## cesium lithium lead selenide CsLiPbSe2, (001)-oriented film, about 10 Å thick (on the ordered crystal's own axes)
DFT (PBEsol) results
conduction band minimum below the vacuum level: 2.31 eV